DFT results

Ba(HO₂)(H₂O)₈⁺ (aq), capped square antiprismatic, singlet, ligand bound by 1 O, protonated at O; ligand, in any protonation state: peroxide | ωB97M-V/SMD//B3LYP-D4 with no outer waters | Wiberg bond order from Ba to the ligand's O 0.04 | lowest Wiberg bond order from Ba to water 0.03 | highest Wiberg bond order from Ba to water 0.04